Compound, Space group, Functional, Result
K2Sn2O3, I213, "an optimally tuned hybrid (PBE-based, with a spin-orbit correction)", excess of the minimum direct energy gap over E_g as predicted by the optimally tuned hybrid 0.02 eV
Lu2CuPS2, R3m, "an optimally tuned hybrid (PBE-based, with a spin-orbit correction)", excess of the minimum direct energy gap over E_g as predicted by the optimally tuned hybrid 1.13 eV
LiBO2, I-42d, an optimally tuned hybrid (PBE-based), excess of the minimum direct energy gap over E_g as predicted by the optimally tuned hybrid 0.06 eV; short-range HFX fraction α_SR (tuned) 36.1 %; Wannier function spread (tuning orbital) 1.88 Å²
matlockite (PbClF), P4/nmm, "an optimally tuned hybrid (PBE-based, with a spin-orbit correction)", excess of the minimum direct energy gap over E_g as predicted by the optimally tuned hybrid 0.09 eV
HgMoO4, C2/c, "an optimally tuned hybrid (PBE-based, with a spin-orbit correction)", excess of the minimum direct energy gap over E_g as predicted by the optimally tuned hybrid 0.27 eV
Bi2CdTiO6, R3, "an optimally tuned hybrid (PBE-based, with a spin-orbit correction)", excess of the minimum direct energy gap over E_g as predicted by the optimally tuned hybrid 0.08 eV
anti-Ruddlesden-Popper Ca4Sb2O, -, "an optimally tuned hybrid (PBE-based, with a spin-orbit correction)", excess of the minimum direct energy gap over E_g as predicted by the optimally tuned hybrid 0.31 eV
MgBe2H6, C2, an optimally tuned hybrid (PBE-based), excess of the minimum direct energy gap over E_g as predicted by the optimally tuned hybrid 0.42 eV; short-range HFX fraction α_SR (tuned) 49.2 %; Wannier function spread (tuning orbital) 1.10 Å²
Sr3V2O8, R-3m, "an optimally tuned hybrid (PBE-based, with a spin-orbit correction)", excess of the minimum direct energy gap over E_g as predicted by the optimally tuned hybrid 0.19 eV
Mg(CO2)(SO4), Imm2, an optimally tuned hybrid (PBE-based), excess of the minimum direct energy gap over E_g as predicted by the optimally tuned hybrid 0.00 eV; short-range HFX fraction α_SR (tuned) 43.5 %; Wannier function spread (tuning orbital) 3.23 Å²
CsSO3F, Ima2, "an optimally tuned hybrid (PBE-based, with a spin-orbit correction)", excess of the minimum direct energy gap over E_g as predicted by the optimally tuned hybrid 0.00 eV
Sr2YNbO6, P21/c, "an optimally tuned hybrid (PBE-based, with a spin-orbit correction)", excess of the minimum direct energy gap over E_g as predicted by the optimally tuned hybrid 0.04 eV
Li7N2Cl, R-3m, an optimally tuned hybrid (PBE-based), excess of the minimum direct energy gap over E_g as predicted by the optimally tuned hybrid 0.12 eV; short-range HFX fraction α_SR (tuned) 22.6 %; Wannier function spread (tuning orbital) 2.08 Å²
Li6YScO6, R3, "an optimally tuned hybrid (PBE-based, with a spin-orbit correction)", excess of the minimum direct energy gap over E_g as predicted by the optimally tuned hybrid 0.15 eV
Ba2HfGeO6, Fm-3m, "an optimally tuned hybrid (PBE-based, with a spin-orbit correction)", excess of the minimum direct energy gap over E_g as predicted by the optimally tuned hybrid 0.06 eV
TlSrIO6, P-6c2, "an optimally tuned hybrid (PBE-based, with a spin-orbit correction)", excess of the minimum direct energy gap over E_g as predicted by the optimally tuned hybrid 0.10 eV
K2MoO4, C2/m, "an optimally tuned hybrid (PBE-based, with a spin-orbit correction)", excess of the minimum direct energy gap over E_g as predicted by the optimally tuned hybrid 0.15 eV
CsNiCl3-type CsCdBr3, -, "an optimally tuned hybrid (PBE-based, with a spin-orbit correction)", excess of the minimum direct energy gap over E_g as predicted by the optimally tuned hybrid 0.00 eV